DFT results

| Crystal | Space group | Method | DOS at EF with SOC [per eV per atom] |
|---|---|---|---|
| orthorhombic Cu-Au-Zn compound Cu2Au8Zn3 | Cmmm, No. 65 | r2SCAN | 0.25 |